1. Ir(acac)3-based thermal ALD of iridium on iridium (211) with SiH$_{4}$ as the reactant gas, doses: 10 Pa for 2 s then 100 Pa for 10 s, with 5 s purges, acac: acetylacetonate: a mean-field microkinetic model on optB88-vdW//rev-vdW-DF2 (worse than guessing on published processes) (remark: this model missed its lab check; every site acts as a step edge in the model; the model has no sink for the precursor's carbon, so any that stays limits growth; no growth of Ir, with solid SiC favoured; that may be false, as this functional puts deposition too far uphill) net areal density of Ir atoms added per cycle at 100 °C 0.00 atoms/nm², net areal density of Ir atoms added per cycle at 200 °C 0.00 atoms/nm²